rev-vdW-DF2 predicts that TiBr4 adsorbed on Al-terminated γ-TiAl(110) precovered with 7.3 Br per nm² (1.37 nm² cell) (remark: the surface itself rearranges; an adsorbed state may be short-lived; the layer has a lower arrangement that the search missed; may include a further rebuilding of the surface) has a d_min(Br–Al), adsorbate Br to surface Al of 2.83 Å and a max. Ti-Br bond length (adsorbate) of 2.40 Å.
rev-vdW-DF2 gives atomic Br adsorbed on Al/Sc-terminated Al3Sc(111) precovered with 8.6 Br per nm² (1.16 nm² cell) a d_min(Br–Al), adsorbate Br to surface Al of 2.41 Å and a d_min(Br–Sc), adsorbate Br to surface Sc of 2.75 Å.